{"formula": "cubic perovskite CsCaCl3", "sg": "Pm-3m", "case": "-1.5% biaxial strain in the (110) plane", "xc": "DFT-LDA", "strain energy per atom [meV/atom]": 2.575, "average of the two in-plane principal stresses (tension taken as positive) [GPa]": -0.982}
{"formula": "Ag3Pd", "sg": "I4/mmm", "case": "uniaxial [001] strain of -1.5%", "xc": "PET-OMat-S (machine-learned potential)", "strain energy per atom [meV/atom]": 0.493, "tension-positive uniaxial stress [GPa]": -0.581}
{"formula": "willemite-II N4Si3", "sg": "I-43d", "case": "-1% (001) biaxial strain", "xc": "GGA-PBEsol", "strain energy per atom [meV/atom]": 2.187, "average of the two in-plane principal stresses (tension taken as positive) [GPa]": -3.509}
{"formula": "AlGa2N4Sc", "sg": "Pm", "case": "under uniaxial strain of +2% in the [010] direction, other dimensions fixed", "xc": "GGA-PBE", "strain energy per atom [meV/atom]": 4.151, "tension-positive uniaxial stress [GPa]": 5.530}
{"formula": "ordered Si0.5Ge0.5", "sg": "Pmma", "case": "+3% (010) biaxial strain", "xc": "AM05", "strain energy per atom [meV/atom]": 20.18, "average of the two in-plane principal stresses (tension taken as positive) [GPa]": 4.896}
{"formula": "Ba2LaO6Sb", "sg": "R-3", "case": "+1% (0001) biaxial strain", "xc": "PET-OMat-S (machine-learned potential)", "strain energy per atom [meV/atom]": 1.963, "average of the two in-plane principal stresses (tension taken as positive) [GPa]": 1.902}
{"formula": "B2NP", "sg": "R3m", "case": "-0.75% (0001) biaxial strain", "xc": "GGA-PBE", "strain energy per atom [meV/atom]": 1.697, "average of the two in-plane principal stresses (tension taken as positive) [GPa]": -3.930}
{"formula": "Hf3ZrO8", "sg": "Pmm2", "case": "-1% uniaxial strain along [001]", "xc": "PET-MAD-S 1.6 (machine-learned potential)", "strain energy per atom [meV/atom]": 1.047, "tension-positive uniaxial stress [GPa]": -3.102}
{"formula": "ordered Mg0.5Cd0.5Te", "sg": "P-4m2", "case": "uniaxial [001] strain of +2.4%", "xc": "GGA-PBEsol", "strain energy per atom [meV/atom]": 1.281, "tension-positive uniaxial stress [GPa]": 0.548}
{"formula": "Ir5CoAl6", "sg": "Cmmm", "case": "-1% uniaxial strain along [100]", "xc": "PET-OMat-S (machine-learned potential)", "strain energy per atom [meV/atom]": 1.193, "tension-positive uniaxial stress [GPa]": -2.849}
{"formula": "Ba2O6SnTi", "sg": "Amm2", "case": "uniaxial [100] strain of +2.4%", "xc": "GGA-PBEsol", "strain energy per atom [meV/atom]": 5.098, "tension-positive uniaxial stress [GPa]": 5.117}
{"formula": "LiNbO3-type GeO3Zn", "sg": "R3c", "case": "+2% (10-10) biaxial strain", "xc": "rigid-ion Morse (force field)", "strain energy per atom [meV/atom]": 10.03, "average of the two in-plane principal stresses (tension taken as positive) [GPa]": 8.224}
{"formula": "O2PdZn", "sg": "Pmna", "case": "+2% biaxial (010) strain at constant perpendicular cell length", "xc": "MACE-MPA-0 (machine-learned potential)", "strain energy per atom [meV/atom]": 10.19, "average of the two in-plane principal stresses (tension taken as positive) [GPa]": 6.217}
{"formula": "θ-TaN", "sg": "P-6m2", "case": "+3% biaxial strain in the (0001) plane, other dimensions held", "xc": "SevenNet-0 (machine-learned potential)", "strain energy per atom [meV/atom]": 41.31, "average of the two in-plane principal stresses (tension taken as positive) [GPa]": 19.25}
{"formula": "4H-SZn", "sg": "P6_3mc", "case": "+0.8% (0001) biaxial strain", "xc": "PET-OMat-S+D3(BJ) (machine-learned potential)", "strain energy per atom [meV/atom]": 1.160, "average of the two in-plane principal stresses (tension taken as positive) [GPa]": 1.193}
{"formula": "wurtzite ZnO", "sg": "P63mc", "case": "+3.6% shear strain between [0001] and [11-20]", "xc": "rigid-ion Morse (force field)", "strain energy per atom [meV/atom]": 2.031, "shear stress τ [GPa]": 1.568}